Formula & System & Theory & Lowest optical phonon frequency at Γ (imaginary shown as negative) [cm-1] \\
\hline
β-arsenic(III) telluride & ε_[0001] = -1.5%, uniaxial & CHGNet 0.3.0+D3(BJ) (machine-learned potential) & 28.51 \\